DFT results

r2SCAN run on F8SnSr2 (Cm) finished: distance to the next valence band = 0.00 eV